H2Se adsorbed on bare W(110), coverage 0.88 per nm², intact
functional: r2SCAN+rVV10
remark: this method missed its lab check; at best metastable, as a reacted form is lower in r2SCAN+rVV10
binding energy to the surface (negative if bound): -1.22 eV

HNMe2 adsorbed on bare rutile TiO2(110), coverage 0.87 per nm², intact
functional: ωB97M-V//r2SCAN+rVV10
remark: depends on the slab's thickness
binding energy to the surface (negative if bound): -1.82 eV

MoOCl$_2$* on O-precovered Mo(110), 6.2 O nm⁻², 1.12 nm² cell
functional: rev-vdW-DF2
remark: this method missed its lab check on clean surfaces; the layer rearranges into a higher form than its reference, and a lower one may exist; an adsorbed state may be short-lived
ΔE$_{ads}$ (negative for stable adsorption): -3.93 eV
adsorption energy relative to that on the clean surface (positive = destabilized): 1.15 eV

SiMe3(NEt2) adsorbed on α-cristobalite SiO2(101) with 4.9 single silanols per nm², coverage 0.61 per nm², intact
functional: HSE06-D3//r2SCAN+rVV10
remark: the same calculation in r2SCAN+rVV10 missed its lab check
binding energy to the surface (negative if bound): -1.03 eV

CF3COOH adsorbed on amorphous Al2O3 with 7.2 OH per nm², coverage 0.90 per nm², intact
functional: ωB97M-V//r2SCAN+rVV10
remark: not checked against measurements; one small patch, and a learned potential made the glass; the surface is metastable, as it has a lower form; at best metastable, as a reacted form is lower in r2SCAN+rVV10
binding energy to the surface (negative if bound): -1.28 eV

Al(N(CH$_3$)$_2$)(CH$_3$)$_2$ adsorbed on Al-terminated Al$_3$Ti(110)
functional: r2SCAN+rVV10//rev-vdW-DF2
remark: the same calculation in rev-vdW-DF2 missed its lab check; some starts fell apart, so it may be short-lived
ΔE$_{ads}$ (negative for stable adsorption): -1.90 eV
formation energy referenced to solid Al and gas-phase CH$_4$, NH$_3$ and H$_2$: 1.32 eV

HfCp(NMe2)3 adsorbed on bare Rh(111), coverage 1.01 per nm², intact
functional: r2SCAN+rVV10
remark: this method missed its lab check
binding energy to the surface (negative if bound): -3.53 eV

NH$_3$ adsorption on clean Ia-3 In$_2$O$_3$(111), coverage 0.56 per nm², intact
functional: rev-vdW-DF2//r2SCAN+rVV10
binding energy to the surface (negative if bound): -0.95 eV